Simulation summary

* reaction of the HF2⁻ anion with Ge(OH)2F–OGe(OH)3 (model compound for GeO2) that cleaves the Ge–O linkage in water, with 3 extra explicit water molecules and 1 M etchant, via an associative route: ωB97M-V/C-PCM//B3LYP-D4 (remark: this method missed its lab check; in ωB97M-V/SMD it lies below a neighboring minimum, so is no barrier from that side) G(TS3, H transfer) − G(isolated reactants) at 25 °C -27.0 kJ/mol
* HF2⁻-induced Si–Si cleavage of SiH2F-SiH3 in water (cluster model for Si), with 3 extra explicit water molecules and 1 M etchant, via an associative route: ωB97M-V/C-PCM//B3LYP-D4 (remark: this method missed its lab check; in ωB97M-V/SMD it lies below a neighboring minimum, so is no barrier from that side) Gibbs energy at 25 °C of the third activated complex (formation of the Si–F bond and transfer of hydrogen) taking the separated reactants as zero 58.6 kJ/mol, fourth transition-state free energy with respect to infinitely separated reactants (2 hydrogen transfers, 25 °C) 41.2 kJ/mol